ordered W0.5Mo0.5S0.5Se1.5 [Pm, #6] | r2SCAN+D3(BJ) | volume per atom: 19.9 Å3/atom
YCuPb [P63mc] | PET-OMAD-S (machine-learned potential) | volume per atom: 21.7 Å3/atom